Computed values

bare TiN(100), reaction Y(MeCp)3 → Y(MeCp)2* + MeCp* (Y(MeCp)3 = tris(methylcyclopentadienyl)yttrium) at a full inhibitor layer of aniline (bound by aniline → C6H6N* + ½ H2; 4.5 per nm²), less one molecule per cell,, 1.78 nm² cell, gas at 10 Pa
functional: transition-state theory on rev-vdW-DF2//r2SCAN+rVV10
remark: not checked against measurements; a surface atom is drawn up, over an unknown barrier; from a constrained structure, not a true saddle; with estimated vibrations
log10(k/s⁻¹) from the adsorbed state at 250 °C: -57.6

amorphous SiO₂ surface bearing 4.1 OH groups per nm², reaction O-H* + Mo(NMe2)4 → O-Mo(NMe2)3* + HNMe2 (Mo(NMe2)4 = tetrakis(dimethylamido)molybdenum) at a full inhibitor layer of bis(dimethylamino)dimethylsilane (bound by SiMe2(NMe2)2 + H* → SiC4H12N* + C2H7N; 2.1 per nm²), surface cell area 1.45 nm²
functional: rev-vdW-DF2//r2SCAN+rVV10
remark: not checked against measurements; one patch of a glass that a learned potential made; the slab has a lower form
E(adsorbed products) − E(separated reactants): 0.08 eV
reaction energy to the fully separated products, referenced to the separated reactants: 0.46 eV

a-TiO₂ (4.1 OH nm⁻²) bearing O-Mo(CO)₃(cht·H)* from O-H* + Mo(cht)(CO)₃ → O-Mo(CO)₃(cht·H)*, reaction Mo(CO)3(cht·H)* + H2 → Mo(CO)2(cht·H)(H2)* + CO, surface cell area 1.46 nm², p = 10 Pa
functional: transition-state theory on r2SCAN+rVV10
remark: not checked against measurements; one patch of a glass that a learned potential made
Arrhenius activation energy for product desorption into the gas phase at 250 °C: 0.31 eV
log10 of the prefactor of desorption of the gaseous product in s⁻¹ at 250 °C: 15.4
log10 of the desorption rate constant of the gaseous product in s⁻¹ at 250 °C: 12.5

bare W(110), reaction MoOF4 → MoF4* + O* at a full inhibitor layer of butanethiol (bound by BuSH → C4H9S* + ½ H2; 6.1 per nm²), less one molecule per cell,, 1.48 nm² cell
functional: r2SCAN+rVV10
remark: not checked against measurements; the reference layer relaxed to a lower form; the top may be a constrained point on the way into the layer
TS energy relative to separated reactants: -1.58 eV
ΔE_TS = E_TS(with inhibitor) − E_TS(without inhibitor), best site on each surface: 2.69 eV

bare Si0.5Ge0.5(100), with buckled dimers (p(2×2)), reaction Si3H8 → SiH(SiH3)2* + H*, 1.22 nm² cell, gas at 10 Pa
functional: transition-state theory on rev-vdW-DF2//r2SCAN+rVV10
remark: this method missed its lab check on sticking probabilities; a lower path may exist; one random arrangement of the alloy
E_a(from adsorbed state, 250 °C) in the Arrhenius rate law: 0.30 eV
log10(k/s⁻¹) from the adsorbed state at 250 °C: 8.7
common logarithm of the rate coefficient for the reverse process (per second) at 250 °C: -3.7
log10 γ (γ = reaction probability per collision) at 250 °C: -2.3

model native oxide of W: a-WO₃, 4.1 OH nm⁻², (2,4-dimethylpentadienyl)(ethylcyclopentadienyl)ruthenium adsorbed, surface cell area 1.46 nm²
functional: rev-vdW-DF2//r2SCAN+rVV10
remark: not checked against measurements; one patch of a glass that a learned potential made
ΔE_ads for the molecularly adsorbed state (negative = stable): -0.92 eV

clean Cu(111), (ethylcyclopentadienyl)(pyrrolyl)ruthenium adsorbed on a full inhibitor layer of aniline (bound by aniline → C6H6N* + ½ H2; 5.4 per nm²), less one molecule per cell,, surface cell area 1.48 nm², p = 10 Pa
functional: transition-state theory on optB88-vdW//r2SCAN+rVV10
remark: not checked against measurements; with estimated vibrations
log10(equilibrium coverage) of the molecularly adsorbed species at 250 °C, as a fraction of sites and with reactions neglected: -7.5

amorphous HfO₂ surface bearing 6.7 OH groups per nm², reaction O-H* + InMe3 → O-InMe2* + CH4 (InMe3 = trimethylindium) at a full inhibitor layer of aniline (bound by aniline + OH* → C6H6N* + H2O; 4.2 per nm²), surface cell area 1.19 nm², p = 10 Pa
functional: transition-state theory on optB88-vdW//r2SCAN+rVV10
remark: not checked against measurements; one patch of a glass that a learned potential made; with estimated vibrations
log10 of the net rate per site in s⁻¹ at 150 °C, ignoring competing reactions: -11.7
log10 of the net rate per site in s⁻¹ at 250 °C, ignoring competing reactions: -10.1
log10 of the net rate per site in s⁻¹ at 350 °C, ignoring competing reactions: -9.0

hydroxylated wurtzite ZnO(0001), with 5.6 bridging OH per nm², bis(ethylcyclopentadienyl)ruthenium adsorbed on a full inhibitor layer of butanethiol (bound by BuSH + OH* → C4H9S* + H2O; 5.5 per nm²), 1.44 nm² cell
functional: r2SCAN+rVV10
remark: the polar slab has an unscreened field
shortest H(molecule)–H(inhibitor) distance: 2.11 angstrom
height of the precursor's Ru relative to the undisturbed layer's topmost non-H atom: 4.2 angstrom
net Bader charge on the adsorbed molecule: 0.00 e

clean Ru(0001), reaction Ru(tmm)(CO)3 → C7H5O3Ru* + H* (by C-H scission; Ru(tmm)(CO)3 = tricarbonyl(trimethylenemethane)ruthenium) at a full inhibitor layer of CF3C2H4SH (bound by CF3C2H4SH → C3H4SF3* + ½ H2; 5.7 per nm²), less one molecule per cell,, surface cell area 1.57 nm²
functional: optB88-vdW//r2SCAN+rVV10
remark: not checked against measurements; the inhibitors move aside, over an unknown barrier; the reference layer relaxed to a lower form
E(adsorbed products) − E(separated reactants): 1.09 eV

(2×1)-reconstructed Si(100) with each dimer capped by one OH and one H (OH groups all on the same side of the row), reaction O-H* + RuCp2 → O-Ru(C5H5)* + CpH (RuCp2 = bis(cyclopentadienyl)ruthenium), surface cell area 1.18 nm²
functional: r2SCAN+rVV10
zero-point energy difference between the transition state and the separated reactants: -0.11 eV

clean Mo(110), reaction 2 SiC4H11O3* → Si2C4H13O6* + C4H9* at a full inhibitor layer of butyltrihydroxysilane (bound by Si(nBu)(OH)3 → SiC4H11O3* + ½ H2; 5.2 per nm²), surface cell area 1.54 nm²
functional: r2SCAN+rVV10
remark: this method missed its lab check on layers' densities and losses; from a constrained structure, not a true saddle
energy barrier to reaction: 2.59 eV